K3CrMo2O6 (C2/m) | PBEsol+DMFT (remark: not the ground state) | max. long-lived d moment (PM state) 2.803 μ_B | maximum short-time (τ = 0) d-shell moment 2.961 μ_B
BaRhAsO6 (P312), on the lattice of BaRhSbO6 | PBEsol+DMFT | max. long-lived d moment (PM state) 1.308 μ_B | maximum short-time (τ = 0) d-shell moment 1.833 μ_B